Within DFT (r2SCAN), CuGaS2 (R-3m) (-3% biaxial strain in the (0001) plane) is found to have a strain perpendicular to the (0001) plane of 2.355 %.